aqueous cleavage of the Si-O bond of C6H18O3Si3 (SMILES C[Si]1(C)O[Si](C)(C)[O:2][Si:1](C)(C)O1, between its mapped atoms) by water, direct reaction in pure water with 3 more waters included explicitly, no intermediate adduct by ωB97M-V/SMD//B3LYP-D4 (remark: this method missed its lab check; the change with temperature is unreliable) → largest free energy barrier at 80 °C measured from the reactants or any preceding minimum 153.6 kJ/mol, log10 of the pseudo-first-order Eyring rate constant per bond in s⁻¹ at 80 °C in pure water -9.8, largest free energy barrier at 160 °C measured from the reactants or any preceding minimum 169.9 kJ/mol, log10 of the pseudo-first-order Eyring rate constant per bond in s⁻¹ at 160 °C in pure water -7.5